At the r²SCAN level, Y3Pd4Al7 in C2/m shows an interband part of Im ε(ω) at a photon energy of 0.5 eV of 83, an interband part of Im ε(ω) at a photon energy of 0.75 eV of 54, an interband part of Im ε(ω) at a photon energy of 1 eV of 44, an interband part of Im ε(ω) at a photon energy of 1.25 eV of 36, an interband part of Im ε(ω) at a photon energy of 1.5 eV of 28 and an interband part of Im ε(ω) at a photon energy of 2 eV of 17.